According to LAK with a full core hole on r2SCAN geometries, an O atom (neighbours Ga at 1.87 Å (which has 4 O), In at 2.08 Å (5 O), In at 2.48 Å (6 O)) in amorphous oxide with a metal composition of In:Ga:Zn = 1:3:2 (undefected host, quenched structure no. 1, broadening width 1 eV, energies corrected to reproduce the experimental peak in ZnO) (remark: not checked against measurements; a learned potential made the glass) has an O K-edge XANES peak height (absolute cross section, peak 1 of 2) of 1.01 Mb and an O K-edge XAS peak cross-section (peak 2 of 2) of 0.63 Mb.
At the HSE level, Li replacing Al in wurtzite aluminum nitride (P63mc, no. 186) shows an emission bandwidth at room temperature for electron capture by a center of charge -1 of 0.60 eV.
At the binary-encounter-Bethe (BEB) theory on Hartree-Fock orbitals with an ωB97M-V threshold level, gaseous Zn(OtBu)2 (name: bis(tert-butoxo)zinc) (remark: not checked against measurements) shows a 10 eV total electron ionisation (EI) cross-section of 0.134 Å², a 12 eV total electron ionisation (EI) cross-section of 0.644 Å², a 15 eV total electron ionisation (EI) cross-section of 2.31 Å², a 20 eV total electron ionisation (EI) cross-section of 7.62 Å², a 30 eV total electron ionisation (EI) cross-section of 16.1 Å² and a 50 eV total electron ionisation (EI) cross-section of 23.8 Å².
According to vdW-DF2, AlCl3 adsorbed on bare Cu(111) (coverage 1.14 per nm², intact) (remark: the same calculation in r2SCAN+rVV10 missed its lab check) has a ΔE_ads relative to ½ Al2Cl6(g) of -0.22 eV.
According to LDA on rescaled PBEsol geometries, the close-packed B-type step (triangular microfacet) on the (111) surface of Rh (rhodium) (Fm-3m, no. 225) (non-reconstructed (775) vicinal slab, 1 ML step height, 14.6 Å terrace width) (remark: such dipoles came out smaller than the few measured ones) has a step-induced dipole moment μ per edge repeat (μ > 0 lowers the work function) of 0.188 D.
According to transition-state theory on r2SCAN+rVV10, the reaction Si-O + H2O → Si-OH + H-O of one molecule with one Si-O bond in amorphous La2Si2O7 network (for a representative 1.64 Å bond between the Si under attack (bound to 4 O) and the leaving-group O (bound to 1 Si and 2 La, at 95° and 118° to the bond)) (remark: not checked against measurements; a learned potential made the glass; other bonds change too; may be several orders of magnitude too high; the search is unsure in glasses with a metal; the highest of 3 saddles; includes the molecule's move from another atom, where it may react more easily; rough, as the saddle's unstable mode wasn't resolved; a higher saddle may lie on the way; no tunnelling or back reaction) has a log10 of the rate constant in s⁻¹ from the pre-reaction complex at 25 °C of -11.7.
According to HSE06 on r2SCAN+rVV10 geometries, zinc blende AlN with La on 25% of the cation sites (stress-free, one quasi-random Al36La12N48 cell) (remark: not checked against measurements) has a valence-band maximum relative to that of the wurtzite phase, aligned at the anions of 0.02 eV and a conduction-band offset relative to the wurtzite phase, aligned at the anions of -0.05 eV.
According to GGA-PBEsol, Pd replacing Al in B2 ruthenium aluminide (remark: not checked against measurements) has a formation energy change ΔE_form for a -1.5% hydrostatic change in cell volume of 51 meV, a formation energy change ΔE_form for a +1.5% hydrostatic change in cell volume of -46 meV, a formation energy relative to the unstrained crystal at -2% biaxial strain in the (001) plane of 56 meV, a formation energy relative to the unstrained crystal at +2% biaxial strain in the (001) plane of -77 meV, a change in defect formation energy at -1% strain under uniaxial stress along [100] of 10 meV and a change in defect formation energy at +1% strain under uniaxial stress along [100] of -13 meV.
According to r2SCAN-D4//ωB97X-D3(BJ), scission of the bond to F in gaseous CF3CF=CHF yielding CF3CCHF (parent molecule: (Z)-1,2,3,3,3-pentafluoropropene) (remark: not checked against measurements) has a bond dissociation energy at 0 K of 5.07 eV.
According to ωB97M-V//r2SCAN+rVV10, the reaction HfBr2* + F* + HBr(g) → HfBr3* + HF(g) at a top Hf atom (originally bonded to 6 F) on HfOF2 in amorphous form (1.39 nm² supercell) (remark: not checked against measurements; a state may be metastable; one site of one small amorphous model) has a ligand uptake energy (negative = exothermic) of 0.36 eV.
According to HSE, As replacing Se in 2H-molybdenum diselenide (chemical potentials referenced to the elemental phases) (remark: not checked against measurements) has a midgap formation energy of 1.03 eV, a favoured charge state with the Fermi energy at the middle of the band gap of -1 e, a charge-state 0 formation energy (EF at the VB maximum) of 1.57 eV and a charge-state -1 formation energy (EF at the VB maximum) of 1.74 eV.
According to RPBE + dilute-defect thermodynamics, Al vacancy in Al5W (P6322) (the 6g Al site) (remark: not checked against measurements) has a low-temperature effective formation energy at exact stoichiometry of 1.38 eV.
According to LAK on r2SCAN geometries, a Ga atom (neighbours O at 1.86, 1.86, 1.87 and 1.95 Å; nearest metal Ga at 3.05 Å; 4.72 Å from the defect) at an O vacancy (charge +1; the missing O was bonded to 2 Ga and 1 Zn; nearest metals Ga at 1.8 Å, Ga at 2.1 Å, Zn at 2.4 Å, Ga at 2.8 Å and Ga at 3.2 Å) in amorphous Ga-Zn mixed oxide with a molar Ga-to-Zn ratio of 5:1 (remark: a learned potential made the glass; this form is never the stable one in HSE06) has a s-projected atomic spin population (PAW sphere) of 0.010 electrons, an atomic p spin population (PAW sphere) of 0.005 electrons and a local d spin magnetization in the PAW sphere of 0.002 electrons.
At the HSE06 ΔSCF on r2SCAN geometries level, an O atom (of a hydroxyl; neighbours Ga at 1.96 Å (which has 3 O), Ga at 2.17 Å (5 O), In at 2.22 Å (5 O); H at 1.002 Å; 1.0 Å from the defect) at an O vacancy holding two H (charge +2; as one H on metal and a hydroxyl; the missing O was bonded to 1 Ga and 2 Zn; nearest metals Ga at 1.8 Å, Zn at 2.5 Å, Zn at 2.8 Å, In at 3.1 Å and Ga at 3.7 Å) in a-InGaZnO4 at a low density of 4.75 g/cm³ (remark: a learned potential made the glass; without the cell's charged background, about 0.2 eV higher per unit of positive charge) shows an EB(O 1s) − ⟨EB(O 1s, defect-free film)⟩ of 2.15 eV.
According to ωB97M-V//ωB97X-D3(BJ), the gas-phase dissociative ionization e⁻ + SiCpH → SiH + Cp⁺ + 2 e⁻ (remark: not checked against measurements) has a thermochemical threshold at 0 K of 11.45 eV.
According to GGA-PBEsol, Si-substituted Pca2₁ HfO2, 6.25% of cation sites (biaxially strained (-1%) (111) film, single Hf30Si2O64 SQS, coherent polarization reversal by exchange of the polar and nonpolar spacer layers) (remark: the same calculation in r2SCAN+rVV10 missed its lab check; another path to the same state is lower; real films switch at far lower fields) has an intrinsic coercive field from the maximum slope of the switching path, forward of 8.9 MV/cm and a backward intrinsic coercive field (maximum-slope estimate from the switching path) of 8.9 MV/cm.